DFT results

r²SCAN run on amorphous 3:1:1 indium-gallium-zinc oxide, O atom (bonded to 3 In and 1 Ga at 1.90 to 2.26 Å), pristine, quenched model 6 (remark: such values missed their lab check; a learned potential made the glass) finished: quadrupole coupling C_Q of ¹⁷O = -1.53 MHz, field-gradient asymmetry η = 0.79